Computed values

crystal & case & functional & result \\
\hline
gaseous Ni(O2CH) & name: (formato)nickel & ωB97M-V//ωB97X-D3(BJ) & Ni 3d component of the MO emptied upon vertical ionization 86 %; Ni 4s component of the MO emptied upon vertical ionization 12 %; RMS radius of the vertically ionized orbital 0.9 Å \\
gaseous NiMe & name: methylnickel & ωB97M-V//ωB97X-D3(BJ) & Ni 3d component of the MO emptied upon vertical ionization 47 %; Ni 4s component of the MO emptied upon vertical ionization 42 %; C 2p component of the MO emptied upon vertical ionization 10 %; RMS radius of the vertically ionized orbital 1.4 Å \\